Calculated properties

At the ωB97X-D3(BJ) level, the reactant complex of the gas-phase protolysis MoI4 + H2O2 → Mo(OOH)I3 + HI (triplet) shows a ΔS(298 K, 1 bar) relative to separated reactants of -146.3 J/(mol K), a Hirshfeld fragment charge (first reactant) of -0.09 e and an α minus β electron population on the first reactant's atoms of 1.97. According to ωB97X-D3(BJ), the post-reactive complex for RhCl3 + BBr3 → RhBrCl2 + BBr2Cl (ligand exchange, gas phase) (multiplicity: singlet) (remark: a ground state's spin is unsure) has a ΔS(298 K, 1 bar) relative to separated reactants of -186.7 J/(mol K).